Computed values

We ran SOGGA on Mg2TiNbIr2Zn2 (P-4m2) and found that its V/N is 15.1 Å3/atom.
We ran PBEsol+D3(BJ) on orthorhombic SiI3F (Pnma) (pressurized to 4.5 GPa) and found that its calculated minimum direct band gap is 2.881 eV.
We ran PBEsol on rhombohedral SrVF6 (strontium vanadium fluoride) (R-3m) (opposite spins on successive (10-11) layers) and found that its crystal density is 4.144 g/cm3 and its average nearest-neighbor distance is 1.945 Å.
We ran SevenNet-0 (machine-learned potential) on hexagonal intermetallic MgYCu2 (P63/mmc) and found that its lowest Γ-point phonon frequency excluding acoustic modes (imaginary reported as negative) is 72.19 cm-1.
We ran vdW-DF3-opt1 on tetragonal intermetallic Ti4PdCu (P4/mmm) (at the lattice parameters of Zr4PdCu) and found that its electronic density of states near the Fermi level (within about 0.2 eV) is 0.852 states/eV per atom.
When orthorhombic SnNbSi6C4Ge4 (Amm2) is calculated with PBEsol, the electronic density of states near the Fermi level (within about 0.4 eV) is 0.369 states/eV per atom.
We ran r²SCAN on tetragonal intermetallic HfIr5Al4 (P4/mmm) (+1.5% strain applied along the [001] axis) and found that its average lateral strain is -0.446 %.
When rhombohedral Lu2MoWN6 (lutetium molybdenum tungsten nitride) (R3) is calculated with DD-r2SCANH, the calculated Eg is 2.12 eV.